Comparing methods with experiment: density

### Ag2In2SiSe6 (Cc)
| source | value | notes |
|---|---|---|
| r²SCAN+rVV10 | 5.58 g/cm³ | calculated |
| lab | 5.5941 g/cm³ | monoclinic, calculated from X-ray cell |

### alpha-Si3N4 (P31c)
| source | value | notes |
|---|---|---|
| DFT-HSE06 | 3.19 g/cm³ | calculated |
| DFT-PBE | 3.115 g/cm³ | calculated |
| DFT-PBEsol | 3.16 g/cm³ | calculated |
| DFT-r2SCAN | 3.19 g/cm³ | calculated |
| DFT (LDA) | 3.205 g/cm³ | calculated |
| lab | 3.192 g/cm³ | α, polycrystal |

### Pb7Sb8S19 (C2/c)
| source | value | notes |
|---|---|---|
| r²SCAN+rVV10 | 5.79 g/cm³ | calculated |
| lab | 5.86 g/cm³ | heteromorphite, X-ray cell |
| lab | 5.73 g/cm³ | heteromorphite |
| lab | 5.81 g/cm³ | heteromorphite, monoclinic, calculated from X-ray cell |

### CsReBr4 (Pbca)
| source | value | notes |
|---|---|---|
| r²SCAN+rVV10 | 5.24 g/cm³ | calculated |
| lab | 5.11 g/cm³ | single crystal, X-ray density, X-ray diffraction |

### EuCrO3 (Pnma)
| source | value | notes |
|---|---|---|
| r²SCAN+U | 7.47 g/cm³ | calculated |
| lab | 7.604 g/cm³ | perovskite, from unit-cell volume |

### α-MnMoO4 (C2/m)
| source | value | notes |
|---|---|---|
| DFT-r2SCAN | 4.21 g/cm³ | calculated |
| r²SCAN+U+rVV10 | 4.19 g/cm³ | calculated |
| DFT-HSE06 | 4.12 g/cm³ | calculated |
| r²SCAN+U | 4.14 g/cm³ | calculated |
| r²SCANh | 4.19 g/cm³ | calculated |
| lab | 4.05 g/cm³ | α, 297 K, pycnometry |
| lab | 4.178 g/cm³ | α, from lattice constants |

### Au2Bi (Fd-3m)
| source | value | notes |
|---|---|---|
| DFT-PBE | 15.17 g/cm³ | calculated |
| DFT-PBEsol | 15.98 g/cm³ | calculated |
| r²SCAN+rVV10 | 15.77 g/cm³ | calculated |
| DFT-r2SCAN | 15.49 g/cm³ | calculated |
| r²SCAN+D4 | 15.68 g/cm³ | calculated |
| lab | 15.892 g/cm³ | maldonite, cubic, 298 K |
| lab | 15.46 g/cm³ | maldonite |
| lab | 15.5 g/cm³ | maldonite, natural mineral |

### PaOS (P4/nmm)
| source | value | notes |
|---|---|---|
| DFT-PBE | 9.41 g/cm³ | calculated |
| DFT-r2SCAN | 9.35 g/cm³ | calculated |
| lab | 9.44 g/cm³ | X-ray |

### TeO2 (P41212)
| source | value | notes |
|---|---|---|
| DFT-r2SCAN | 5.05 g/cm³ | calculated |
| r²SCAN+rVV10 | 5.24 g/cm³ | calculated |
| lab | 5.89 g/cm³ | 288 to 298 K |

### CaH4P2O8 (P-1)
| source | value | notes |
|---|---|---|
| PBE0 | 2.51 g/cm³ | calculated |
| DFT-r2SCAN | 2.59 g/cm³ | calculated |
| r²SCAN+rVV10 | 2.66 g/cm³ | calculated |
| lab | 2.546 g/cm³ | anhydrous |
| lab | 2.58 g/cm³ | triclinic |

### Ca5Ga2Sb6 (Pbam)
| source | value | notes |
|---|---|---|
| r²SCAN+rVV10 | 4.76 g/cm³ | calculated |
| DFT-r2SCAN | 4.68 g/cm³ | calculated |
| lab | 4.7 g/cm³ | orthorhombic, from X-ray cell |

### Pu2O3 (Ia-3)
| source | value | notes |
|---|---|---|
| r²SCAN+U | 10.53 g/cm³ | calculated |
| DFT-r2SCAN | 10.7 g/cm³ | calculated |
| lab | 10.2 g/cm³ | cubic, theoretical density |
| lab | 10.5 g/cm³ | cubic, 298 K |
| lab | 10.67 g/cm³ | α, body-centred cubic, X-ray density for Pu atomic weight 244 |